Calculated properties

LAK + Boltzmann transport with a constant relaxation time run on B2 AlPd in Pm-3m, r2SCAN-relaxed structure (remark: the same calculation in r2SCAN missed its lab check on Hall coefficients for a constant mean free path) finished: ordinary weak-field Hall coefficient at 295 K (negative if electron-like) = 0.475 ×10⁻¹⁰ m³/C
r²SCAN+rVV10//rev-vdW-DF2 run on Al(CH₂CHCH₂)(N(CH₃)₂)* → Al(CH₂CHCH₂)* + N(CH₃)₂* on Al/Ni-terminated NiAl(110) (remark: the same calculation in rev-vdW-DF2 missed its lab check; the saddle has no imaginary mode on a rigid slab) finished: activation barrier from the adsorbed reactant = 1.06 eV
r²SCAN ΔSCF run on melt-quenched amorphous InGaZnO₄ (quench rate 3 K/ps), metal with a share of the trapped electrons at an O vacancy holding one H (charge -1; with two electrons trapped on metals) (remark: not checked against measurements; a learned potential made the glass; without the cell's charged background, about 0.2 eV higher per unit of positive charge; most sites may ionize in a larger cell; most sites are probably less stable than at charge +1) finished: core-level Zn 2p binding-energy shift (relative to its element's mean in the defect-free film, mean over 6 sites where that is Zn) = -0.14 eV, core-level Zn 2p binding-energy shift (relative to its element's mean in the defect-free film, lowest of 6 sites where that is Zn) = -0.42 eV, core-level Zn 2p binding-energy shift (relative to its element's mean in the defect-free film, highest of 6 sites where that is Zn) = 0.09 eV
ωB97M-V/C-PCM//B3LYP-D4 run on the aqueous cleavage of the Si-O bond of Si(OH)3-OH by HF with H3O⁺, 3 further explicit waters, etchant at 1 mol/L, its parts already together, associative path (remark: this method missed its lab check) finished: Gibbs energy of the reactant complex relative to the separated reactants (25 °C) = 24.9 kJ/mol, Gibbs energy of the first transition state relative to the separated reactants (Si-F forms and 3 H transfers, 25 °C) = 66.6 kJ/mol, Gibbs energy of the intermediate relative to the separated reactants (adduct, 25 °C) = 15.7 kJ/mol, Gibbs energy of the second transition state relative to the separated reactants (Si-O breaks, 25 °C) = 19.2 kJ/mol, Gibbs energy of the product complex relative to the separated reactants (25 °C) = -7.0 kJ/mol
PBE0-D3(BJ)//ωB97X-D3(BJ) run on the gas-phase dissociative electron attachment e⁻ + SiH2(SMe) → SiH(SMe) + H⁻ (remark: not checked against measurements) finished: thermochemical threshold energy at 0 K = 1.70 eV
rev-vdW-DF2//r²SCAN+rVV10 run on clean (10-10) face of AlN, reaction Ga(C2H5)3(g) → Ga(C2H5)2* + C2H5* (dissociative adsorption; Ga(C2H5)2 goes to the N atom and C2H5 to the Al atom) at two bonded surface atoms (bare Al and bare N), 1.23 nm² simulation cell (remark: not checked against measurements) finished: adsorption energy before reaction (negative if bound) = -2.22 eV, reaction energy (from the separated reactants to the product) = -2.58 eV
PBEsol on HSE06 geometries run on diamond cubic Si in Fd-3m, In on Si's site next to a vacancy of Si, charge -1, spin 1, about D3d symmetry, nucleus: In with 6 Si at 2.83 to 2.85 Å, part of the defect, 2.83 Å from the atom with the most spin (remark: the isotropic part lacks core polarization) finished: isotropic ¹¹⁵In hyperfine coupling a = -143 MHz, axial ¹¹⁵In hyperfine coupling b (A∥ = a + 2b) = 1.27 MHz
PBE0-D3(BJ)//ωB97X-D3(BJ) run on SiH₂(CH₃)₂ + OH → SiH₂(CH₂)(CH₃) + H₂O (abstraction, gas phase) (remark: the same calculation in ωB97M-V missed its lab check on activation energies) finished: activation enthalpy at 298 K (from separated reactants, doublet path) = -10.9 kJ/mol
r²SCAN on r²SCAN+rVV10 geometries run on (101) surface of α-cristobalite SiO₂ with a single-silanol density of 4.9 nm⁻², C atom (in C8H12Ir; bonded to H, 2 C and Ir; one of 4 alike) of the adsorbed product of the step O-H* + Ir(EtCp)(cod) → O-Ir(cod)* + EtCpH (cod = 1,5-cyclooctadiene), 0.61 nm⁻² coverage (remark: the product may have lower forms) finished: Bader charge of C (ground state) = -0.08 e, Bader charge of C (with the core hole, counting its charge) = -1.10 e, adsorbate's gain of Bader electrons with the core hole (which overstates the charge transfer) = 0.14, range of the initial-state C 1s shifts over the like atoms (highest less lowest) = 0.09 eV
r²SCAN with semicore states run on amorphous In-Ga-Zn-O (In:Ga:Zn = 5:1:3), O atom (bonded to 2 In and 1 Ga at 1.84 to 2.14 Å), melt-quench model no. 4, without defects (remark: such values missed their lab check; a learned potential made the glass) finished: quadrupole coupling C_Q of ¹⁷O = 5.70 MHz
GGA-PBEsol run on HfO₂:(In,Ta) in the polar Pca2₁ phase, on 3.12% and 3.12% of cation sites respectively, zero external stress, single Hf₃₀InTaO₆₄ SQS cell, concerted ferroelectric switching by O migration across the cation layers via Pbcm (remark: the same calculation in r2SCAN+rVV10 missed its lab check; real films switch at far lower fields) finished: intrinsic coercive field from the path's steepest slope (forward) = 19.5 MV/cm, intrinsic coercive field from the path's steepest slope (backward) = 20.7 MV/cm
rev-vdW-DF2//r²SCAN+rVV10 run on MgCl₂ (10-14) surface, reaction Mg* + 2 Cl* + 2 THF(g) → Mg vacancy + MgCl2(THF)2(g) at a top Mg atom (originally bonded to 5 Cl), in-plane supercell area: 1.56 nm2 (remark: not checked against measurements) finished: overall reaction energy per atom removed = 0.82 eV
B3LYP-D4/C-PCM with no outer waters run on aqueous [Au(NH₃)₃(OH)]²⁺ ion, square-planar configuration, multiplicity 1 finished: highest harmonic wavenumber = 3747 cm-1
PBE0-D3(BJ)//ωB97X-D3(BJ) run on gas-phase dissociative ionization e⁻ + InMe2(hfac) → InMe(hfac)⁺ + CH3 + 2 e⁻, hfac: hexafluoroacetylacetonato (remark: not checked against measurements) finished: thermochemical threshold energy at 0 K = 9.39 eV
RPBE//rev-vdW-DF2 run on the reaction CH2C(CH)C(CH2)O* → CH2C(C)C(CH2)O* + H* on Ru(10-11) finished: activation barrier from the adsorbed reactant = 0.58 eV
RPBE run on Ni adatom on Si-terminated fluorite NiSi2(311), bulk-truncated surface, most stable termination (remark: not checked against measurements; its lowest form is Ni on Si's site plus Si adatom; which defect holds an off-stoichiometry is unsure; a lower form of the defect may exist; this ideal face wouldn't be stable in equilibrium) finished: effective formation energy (against the bulk, stoichiometric crystal at 300 °C) = 0.36 eV
rev-vdW-DF2 run on dissociation of adsorbed Ti(NH₂)I₃ into adsorbed Ti(NH)I₃ and H on the N/Ti-terminated TiN(100) surface (remark: this method missed its lab check) finished: activation barrier from the adsorbed reactant = 1.27 eV
r²SCAN+rVV10 run on Ruddlesden-Popper phase Sr₄Hf₃O₁₀, P21/c space group, no applied stress, a ≤ b in the frame of the ideal RP cell (remark: not checked against measurements; the Ruddlesden-Popper cell can't hold tilts that may lower it) finished: mean bond angle at the anions that join octahedra = 159.0 degrees, largest deviation of a cell angle from 90° = 0.2 degrees
r²SCAN+rVV10//rev-vdW-DF2 run on the reaction SiFI2* → SiFI* + I* on Si-terminated IrSi(011) (axes b < a < c) (remark: not checked against measurements) finished: reaction energy (each species adsorbed separately) = -0.76 eV
r²SCAN-D4//ωB97X-D3(BJ) run on dissociation of gaseous (CuBr)2 into its monomers (remark: not checked against measurements) finished: bond dissociation energy at 0 K = 2.47 eV
HSE06-D3(BJ)//r²SCAN+rVV10 run on a-Si₃N₄ surface bearing 4.3 NH₂ groups and 4.3 NH groups per nm², reaction N-H* + MoCl5 → N-MoCl4* + HCl at a full inhibitor layer of CF3C2H4SH (bound by CF3C2H4SH + NH2* → C3H4SF3* + NH3; 3.4 per nm²), 1.16 nm² periodic slab model (remark: not checked against measurements; its edge-sharing tetrahedra may be unusually reactive; one patch of a glass that a learned potential made; the separated products may be too high; the slab has a lower form) finished: reaction energy (from the separated reactants to the separated products) = 0.04 eV
rev-vdW-DF2//r²SCAN+rVV10 run on clean W(110) surface, bis(diethylamino)silane adsorbed on a full inhibitor layer of aniline (bound by aniline → C6H6N* + ½ H2; 2.0 per nm²), 1.48 nm² periodic slab model (remark: not checked against measurements) finished: molecular adsorption energy (negative if bound) = -1.75 eV
r²SCAN run on Cu substituting for Ti in amorphous TiN, site average (remark: not checked against measurements; a learned potential made the glass; sites were chosen for an easy hop of the host's atom) finished: binding energy to a neighbouring Ti vacancy (positive if they attract) = -0.24 eV
transition-state theory on ωB97M-V//r²SCAN+rVV10 run on amorphous HfO2 with 6.7 OH per nm², (cyclopentadienyl)tris(dimethylamido)hafnium adsorbed on a full inhibitor layer of butanoic acid (bound by nPrCOOH + OH* → C4H7O2* + H2O; 5.0 per nm²), 1.19 nm² cell (remark: not checked against measurements; one patch of a glass that a learned potential made; with estimated vibrations) finished: Arrhenius activation energy of molecular desorption (250 °C) = 0.86 eV, log10 of the rate constant of molecular desorption in s⁻¹ (150 °C) = 8.8, log10 of the rate constant of molecular desorption in s⁻¹ (250 °C) = 10.8, log10 of the rate constant of molecular desorption in s⁻¹ (350 °C) = 12.1
HSE06 on r²SCAN+rVV10 geometries run on sphalerite-structure ZnO:Be (33.3 at.% of cations), zero pressure, one Zn₃₂Be₁₆O₄₈ SQS (remark: not checked against measurements) finished: energy relative to the wurtzite phase = 8.3 meV per formula unit
GGA-PBEsol run on Cu in Fm-3m, substitutional Sc on the Cu site at the 1/2⟨110⟩ edge dislocation, slip vector 1/2⟨110⟩ on (111), line sense along ⟨112⟩, one defect per 8.7 Å of dislocation length finished: distance from Sc to its nearest atom (in the bulk) = 2.6 Å, Löwdin charge of Sc (in the bulk) = -0.15 e
PW6B95-D3(BJ)//ωB97X-D3(BJ) run on bimolecular gas-phase addition step H₂O + MoO₂I₂ → MoO(OH)₂I₂ (remark: not checked against measurements) finished: activation enthalpy at 298 K (from separated reactants, singlet path) = 73.0 kJ/mol
one-shot HSE06 on r²SCAN+rVV10 orbitals and geometries run on unsupported (100) nanosheet comprising 8 cationic layers of t-Hf₀.₅Zr₀.₅O₂ (P42/nmc), indexed with a = 3.6 Å, b = 3.6 Å, c = 5.2 Å, alternating Hf/Zr layers, coverage of 1 H₂O per 37 Å² surface cell on each side (remark: not checked against measurements; it may have no barrier to the lower form; sensitive to the arrangement of H; only metastable; the k-mesh can miss a band edge) finished: ionisation energy (face with the higher vacuum level) = 8.40 eV, ionisation energy (face with the lower vacuum level) = 7.36 eV, electron affinity (face with the higher vacuum level) = 2.70 eV, electron affinity (face with the lower vacuum level) = 1.65 eV, calculated band gap (counting any surface states) = 5.7 eV
HSE run on a Si dangling bond (backed by two Si and one O) near the interface of Al2O3 on Si(001), 0.6 Å into the Si from interface 1, the upper (001) face of Si against Al2O3, total charge +1, reaction: Si-H + H on an anion → bare Si + H2 (remark: one path at one site in one model; the end is hardly a minimum; this method missed its lab check) finished: energy of the final state relative to the neutral dangling bond alone, H2 in the gas and a hole at the valence edge of Si = -0.36 eV
harmonic transition-state theory on RPBE//rev-vdW-DF2 run on dissociation of adsorbed CH₂C(C)CH₂ into adsorbed CH₂CC and CH₂ on the Al-terminated Al₃Ta(110) surface finished: log10 of the forward rate constant in s⁻¹ (200 °C) = -1.5, log10 of the forward rate constant in s⁻¹ (300 °C) = 1.1, log10 of the forward rate constant in s⁻¹ (400 °C) = 2.9, log10 of the backward rate constant in s⁻¹ (300 °C, per site at unit coverages) = 3.8
RPBE ΔSCF on r²SCAN+rVV10 geometries run on clean Mo(110) surface, surface Mo atom (bonded to 10 Mo, and to O, C and Cu of the adsorbate; level with the adsorbate-free surface's top heavy atom) beside the adsorbed product of the step Cu(acac)2 → Cu(acac)* + acac*, 0.89 nm⁻² coverage (remark: its lab check passed, but had no case like this; the product may have lower forms) finished: core-level Mo 3d5/2 binding energy (from the Fermi level, calibrated to one measured line) = 227.94 eV, core-level Mo 3d5/2 binding-energy shift (relative to the substrate's own line) = 0.04 eV
GGA-PBEsol run on antipolar orthorhombic HfO₂ (space group Pbca) in which vanadium substitutes for 6.25% of the cations and nitrogen for 3.12% of the anions, zero pressure, one Hf₃₀V₂O₆₂N₂ SQS (remark: not checked against measurements) finished: energy relative to the polar Pca21 phase = -10.0 meV per formula unit